Calculated properties

formula, space group, method, L* (CIELAB colour), CIE a*, CIELAB b*, colour coordinate C* (CIELAB)
ScNiRh2, P4/mmm, DFT-r2SCAN, 79, 4, -2, 5
VWB2, Pmc21, DFT-r2SCAN, 78, 1, 5, 6
Ba2Mg5In3, P-4m2, DFT-r2SCAN, 80, 2, -3, 4
Sc2ZnP, Amm2, DFT-r2SCAN, 66, 0.00, -1, 1
Ca2Ir2Si, C2/c, DFT-r2SCAN, 71, -1, -1, 1
Y3In4, R-3, DFT-r2SCAN, 80, 0.00, 2, 2
YRh2Al9, I41/amd, DFT-r2SCAN, 82, -1, 2, 2
ErCuPb, P63mc, DFT-r2SCAN, 80, -1, 7, 7
CuZnSe2, Cm, DFT-r2SCAN, 35, 28, -3, 29
Ag7Zn2Ga2, Imm2, DFT-r2SCAN, 87, 3, 5, 6
full-Heusler Ir2MnAl, -, DFT-r2SCAN, 75, 2, 0.00, 2
BaMg7Ag5, Imm2, DFT-r2SCAN, 90, 2, 7, 7